First-principles data

According to r²SCAN on HSE06 geometries, the Nb_Hf–Lu_Hf complex in monoclinic HfO2 (P2_1/c) (charge -1, spin 1/2, about C1 symmetry, nucleus: Nb with 7 O at 2.00 to 2.27 Å, part of the defect and with the most spin) (remark: not checked against measurements; the sign means little, as η is near 1) has a ⁹³Nb quadrupole coupling constant e²Qq/h of -109 MHz.